Simulation summary

crystal; space group; case; functional; remark; net spin magnetic moment per cell [μB]; maximum site-projected spin moment [μB]
CdZn2S3; P63mc, hexagonal; Au-on-Zn substitution (site 2 of 2), 1 out of 16; r2SCAN+D3(BJ); doubtful: the moment doesn't fit the electron count, so bands are partly filled on this k-mesh; 0.778; 0.200
Na2ThF6; P-31m; neutral F vacancy, 27-atom cell; r2SCAN; -; 1; 0.147
LaMnGe; P4/nmm, tetragonal; neutral Mn-on-La antisite, 24 atoms/cell; HSEsol; -; 34.36; 4.205
beta-MgMoO4; C2/m, monoclinic; Au-on-Mg substitution (site 2 of 2), 1 out of 4; PBEsol; -; 1; 0.466